Within LC-ωPBE, germanium dangling bond with two Ge neighbors and one O neighbor, near the interface between Ge(001) and GeO₂ (0.9 Å into the Ge from interface 1, total charge 0, reaction: Ge• + HF → Ge-F + H) (remark: one path at one site in one model; a route with other bond changes is lower; the path isn't fully converged; more than one step, with one saddle converged; not checked against measurements) is found to have a transition-state energy, ETS, with the bare neutral dangling bond and HF in the gas phase as the energy zero of 1.59 eV.
Within HSE06, a Ga dangling bond (backed by two Sb and one O) near the interface of Al2O3 on Ga-terminated GaSb(001) (0.2 Å into the GaSb from interface 1, the upper cation-terminated (001) face of GaSb against Al2O3, total charge 0, reaction: Ga• + HF → Ga-F + H) (remark: one path at one site in one model; the released atom ends up bonded, not free; an end point may not be fully relaxed; more than one step, with one saddle converged; not checked against measurements) is found to have a transition-state energy, ETS, with the bare neutral dangling bond and HF in the gas phase as the energy zero of 0.73 eV.